Simulation summary

La6IrP2Se3 in P-1, neutral point defect H_i, supercell size: 36 atoms by SOGGA → density of states within about 0.4 eV of the Fermi level 0.494 states/eV per atom
SrCoRuGe2 in I-4m2, neutral point defect V_Ge, supercell size: 25 atoms by DFT-PBEsol → density of states within about 0.4 eV of the Fermi level 0.610 states/eV per atom
LaCu2Zn2 in I4/mmm by HISS → density of states within about 0.4 eV of the Fermi level 0.516 states/eV per atom
HfSi2 in C2/c by BEEF-vdW → density of states within about 0.4 eV of the Fermi level 0.271 states/eV per atom
Mg3ZrCu4 in R-3m, point defect Sc_Zr, site fraction 1/4 by DFT-r2SCAN → density of states within about 0.4 eV of the Fermi level 0.422 states/eV per atom
beta-WP2 by r2SCAN+D3(BJ)+SOC → density of states within about 0.4 eV of the Fermi level 0.171 states/eV per atom
TiRh4ZnInGa in I-4m2 by SG4 → density of states within about 0.4 eV of the Fermi level 0.395 states/eV per atom
tetragonal Pt2Si by vdW-DF3-opt1 → density of states within about 0.4 eV of the Fermi level 0.272 states/eV per atom
Hf2WIrO8 in Cmm2, neutral Hf vacancy (site 2 of 2), 24-atom cell by DFT-HSE06 (remark: doubtful: the run may have ended in a false, metastable or unconverged electronic or spin state) → density of states within about 0.4 eV of the Fermi level 0.189 states/eV per atom
TiMoNi2Al4 in Pmm2, neutral point defect Ni_Al (next to 6 Al, 4 Mo and 2 Ni), supercell size: 32 atoms by DFT-r2SCAN → density of states within about 0.4 eV of the Fermi level 0.606 states/eV per atom, spin polarisation near the Fermi level 8.06 %, net spin moment of the cell 2.134 μB, largest spin moment on one atom 0.425 μB
ZrFe6P4 in P-6m2, neutral point defect Fe_P (9-fold site), supercell size: 33 atoms by MS0 → density of states within about 0.4 eV of the Fermi level 0.472 states/eV per atom
La4IrPdTe2 in P2/m, neutral point defect V_La (next to 1 Ir, 2 Pd and 3 Te), supercell size: 32 atoms by DFT-r2SCAN → density of states within about 0.4 eV of the Fermi level 0.603 states/eV per atom